PBE+D3(BJ) predicts that a sheet of InAlO3 (two layers, parallel, O over O) has a binding energy per unit area between the two layers of 0.249 J m-2.
MACE-MPA-0 (machine-learned potential) predicts that Sn₄SSe₂Te (space group Pmmm, no. 47) has a formation energy per atom of -0.38 eV per atom.
DFT-LDA predicts that K₄Cl₂IBr (space group P2/m, no. 10) ((3,3) superlattice) has a formation energy per atom of -1.98 eV per atom.
MACE-MPA-0 (machine-learned potential) gives InLiO (space group P4/mmm, no. 123) a formation energy per atom of -1.23 eV per atom.
PET-MAD-S 1.6 (machine-learned potential) predicts that Cs₄LiAgBi₂ (space group Amm2, no. 38) ((2,2) superlattice) has an atomic volume of 44.5 Å^3/atom.
DFT-LDA gives a sheet of InS a computed smallest direct gap of 1.752 eV.
PET-MAD-S 1.6 (machine-learned potential) gives AlGaNP (space group Pm, no. 6) ((1,1) superlattice) an isotropic shear modulus μ (Hill approximation) of 64.83 GPa, a Young's modulus (Voigt–Reuss–Hill average) of 163.8 GPa, a Voigt-Reuss-Hill Poisson ratio ν_VRH of 0.263, an estimated Vickers hardness (empirical correlation) of 9.790 GPa, a longitudinal wave speed cL in a polycrystal of 7.218 km/s and a transverse sound velocity vt of the polycrystalline aggregate of 4.094 km/s.
rev-vdW-DF2 gives a sheet of BP (two layers, parallel, B over B) a computed smallest direct gap of 0.334 eV.